Pca2_1 ZrO₂ (001) slab in vacuum (6 cation layers), polar axis [001], 1×2 slab with 2 OH⁻ added to the positively poled face and 2 H⁺ to the negatively poled face, 2 Zr replaced by In and 1 O removed per 53 Å² cell, In in the outermost cation layer of the negatively poled face by one-shot HSE06 on r2SCAN+rVV10 orbitals and geometries (remark: not checked against measurements; sensitive to the arrangement of H; the k-mesh can miss a band edge) => IE (positive polar face) 7.28 eV, ionization energy of the negative polar surface 6.46 eV, electron affinity χ of the positively poled surface 3.10 eV, E_ea (negatively polarised face) 2.28 eV, theoretical bandgap (counting any surface states) 4.18 eV
unsupported (110) nanosheet comprising 6 cationic layers of t-ZrO₂ (P42/nmc), indexed with a = 3.6 Å, b = 3.6 Å, c = 5.2 Å, coverage of 1 HCl per 26 Å² on each surface by HSE06 on r2SCAN+rVV10 geometries (remark: not checked against measurements; it may have no barrier to the lower form; sensitive to the arrangement of H; only metastable; the k-mesh can miss a band edge) => depth of the valence band maximum below the higher of the two surface vacuum levels 7.88 eV, depth of the valence band maximum below the lower of the two surface vacuum levels 7.74 eV, electron affinity χ on the side with the higher vacuum level 2.96 eV, electron affinity of the surface with the lower vacuum level 2.82 eV, theoretical bandgap (counting any surface states) 4.93 eV